DFT results

1. rhombohedral Hf₄MoN₅ (space group R3̄m): PW91 electronic density of states near the Fermi level (within about 0.2 eV) 0.397 states/eV per atom
2. orthorhombic NbW₂Mo₂ (space group Fmmm), (100) plane strained biaxially by -1%: DFT (PBE) electronic density of states near the Fermi level (within about 0.2 eV) 0.489 states/eV per atom
3. cubic ordered Mg₀.₅Zn₀.₅ (space group Pm3̄m), pressure: 7.5 GPa: r2SCAN meta-GGA electronic density of states near the Fermi level (within about 0.2 eV) 0.274 states/eV per atom, mean Fermi velocity ⟨vF⟩ 13.02 10⁵ m/s
4. hexagonal TaPbS₂ (space group P6₃/mmc), (0001) plane strained biaxially by -2.4%, remaining dimensions unchanged: SCAN (remark: doubtful) electronic density of states near the Fermi level (within about 0.2 eV) 0.341 states/eV per atom
5. hexagonal barium disilicide (space group P6/mmm), pressure: 1 GPa: DFT (PBEsol) electronic density of states near the Fermi level (within about 0.2 eV) 0.564 states/eV per atom
6. Pd2GeBi (space group Cm), -1% uniaxial strain along [100]: PW91 electronic density of states near the Fermi level (within about 0.2 eV) 0.353 states/eV per atom
7. orthorhombic MnCoPdNi (space group Pmm2), (010) plane strained biaxially by +1%: WC electronic density of states near the Fermi level (within about 0.2 eV) 0.851 states/eV per atom, mean Fermi velocity ⟨vF⟩ 2.620 10⁵ m/s, spin polarization around the Fermi energy -41.32 %, maximum site-projected spin moment 3.269 μB
8. Ga2AlInAsBi3 (space group Cm), +2% uniaxial strain along [010]: r2SCAN meta-GGA (remark: doubtful) electronic density of states near the Fermi level (within about 0.2 eV) 0.037 states/eV per atom
9. hexagonal TaWS₄ (space group P6̄m2), (0001) plane strained biaxially by +1%: DFT-LDA electronic density of states near the Fermi level (within about 0.2 eV) 0.397 states/eV per atom
10. cubic SnAg₂In (space group Fm3̄m), pressure: 12 GPa: r2SCAN meta-GGA electronic density of states near the Fermi level (within about 0.2 eV) 0.407 states/eV per atom, mean Fermi velocity ⟨vF⟩ 11.70 10⁵ m/s
11. Co4HfZrSi4 (space group C2/m): r2SCAN meta-GGA electronic density of states near the Fermi level (within about 0.2 eV) 0.434 states/eV per atom
12. rhombohedral CSi₃ (space group R3m), (0001) plane strained biaxially by +2.4%, remaining dimensions unchanged: DFT (PBE) electronic density of states near the Fermi level (within about 0.2 eV) 0.166 states/eV per atom, mean Fermi velocity ⟨vF⟩ 5.352 10⁵ m/s, average in-plane stress (σxx + σyy)/2 (tensile > 0) 4.489 GPa